Computed values

- PbZnMnF6 [P-31c]: r2SCAN+U per-atom electron population of the occupied Mn(3d) states 5.1, centre of gravity of the occupied Mn 3d states with respect to the top of the valence band -1.77 eV, per-atom electron population of the occupied F(2p) states 5.7, centre of gravity of the occupied F 2p states with respect to the top of the valence band -4.37 eV
- PtV2Te6 [C2/m]: r2SCAN+rVV10 per-atom electron population of the occupied Te(5p) states 4.2, centroid of the occupied Te 5p PDOS (EF = 0) -2.83 eV
- CuSrTeF [P4/nmm]: r2SCAN meta-GGA per-atom electron population of the occupied F(2p) states 5.8, centre of gravity of the occupied F 2p states with respect to the top of the valence band -6.45 eV
- Ga4PdCa [Cmcm]: r2SCAN meta-GGA per-atom electron population of the occupied Pd(4d) states 9.3, centroid of the occupied Pd 4d PDOS (EF = 0) -3.88 eV, per-atom electron population of the occupied Ga(4s) states 1.2, centroid of the occupied Ga 4s PDOS (EF = 0) -6.10 eV, per-atom electron population of the occupied Ga(4p) states 2.2, centroid of the occupied Ga 4p PDOS (EF = 0) -3.23 eV